{"formula": "Sc₃AsTe", "sg": "#11", "case": "(010) face, 7.9 Å film", "xc": "TM", "remark": "doubtful: it includes the strain energy of another functional's geometry", "surface formation energy [J/m^2]": 1.4}
{"formula": "AgGaOS", "sg": "P21/c", "case": "(001) surface, 5.8 Å film", "xc": "GGA-PBEsol", "ionization energy [eV]": 6.1}
{"formula": "HfCoGe", "sg": "Pnma", "case": "(100) surface, 9.6 Å film", "xc": "r²SCAN", "average nearest-neighbor distance [angstrom]": 2.420, "slab thickness between the outermost nuclei [angstrom]": 9.387, "minimum nearest-neighbour distance [angstrom]": 2.265}
{"formula": "NaIn₂BiI₆", "sg": "#146", "xc": "HSE", "theoretical largest Eg near the Fermi energy [eV]": 2.569, "theoretical energy separation between the highest filled and lowest empty states [eV]": 2.569}
{"formula": "Hf₂PdNi₃Al₂", "sg": "#156", "case": "neutral nickel on the aluminum site (Ni(Al)) (next to 6 Ni), 32-atom cell", "xc": "HSE", "density of states N(E) averaged over approximately EF ± 0.4 eV [states/eV per atom]": 0.437}
{"formula": "InGaAl4As6", "sg": "P3m1", "case": "neutral As vacancy (site 3 of 6), 48-atom cell, from the pure elements", "xc": "MACE-MPA-0 (machine-learned potential)", "defect formation energy [eV]": 3.6}
{"formula": "MnI₄", "sg": "#2", "case": "iron substitutional on manganese (Fe(Mn)), 1 in 6", "xc": "HSE", "total spin moment per cell [μ_B]": 17, "maximum site-projected spin moment [μ_B]": 4.045}
{"formula": "MgHfAs₂", "sg": "#166", "case": "(101̄0) face, 5.5 Å film", "xc": "GGA-PBEsol", "ionization energy [eV]": 4.1}